DFT results

## Au4Al3 [I4/mmm, #139]
DFT (PBEsol) results
volume: 16 Å³ per atom

## CdZn2STe2 [I-4m2]
DFT (PBEsol) results
elastic constant C13: 44.46 GPa
elastic constant C33: 70.79 GPa
elastic constant C44: 26.22 GPa
Poisson's ratio (Hill average): 0.329
longitudinal speed of sound in a polycrystal: 3.830 km/s
transverse speed of sound in a polycrystal: 1.934 km/s

## Li2CdSiSe4 [I-4, #82], uniaxial strain ∥ [100]: -0.8%
DFT (PBEsol) results
volume: 24 Å³ per atom

## Cd4SnGeO8 [C2/m, #12], (010) in-plane biaxial strain of +0.5%
MACE-MPA-0 (machine-learned potential) results
volume: 14 Å³ per atom

## Cs3RbAu2AsP [Pm, #6], in the Cs3KAu2AsP lattice
PBEsol0 results
calculated smallest direct gap: 2.103 eV

## ZrSnPt3Se10 [P3m1]
vdW-DF3-opt1 results
density of states within about 0.4 eV of the Fermi level: 0.216 states/eV per atom

## scheelite-type YVO4, uniaxial strain ∥ [001]: -2%
DFT (PBEsol) results
energy relative to the unstrained cell: 2.480 meV/atom
uniaxial stress, positive in tension: -3.443 GPa

## LiRuF6 [P312, #149], (0001) in-plane biaxial strain of +1.2%
DFT (PBEsol) results
remark: without LO-TO splitting
top optical phonon: 639 cm⁻¹

## Ag2MgGeS2Se2 [Fmm2]
AM05 results
volume: 24 Å³ per atom

## MnPt5 [Cmmm, #65], (010) in-plane biaxial strain of -2%
LDA+SOC results
net moment: 0.7 μB per atom

## LiZnBO3 [P-1, #2]
DFT (PBEsol) results
static permittivity: 10

## MgLu3O [Pm-3m, #221], (111) in-plane biaxial strain of +3%
HISS results
calculated band gap: 0.0 eV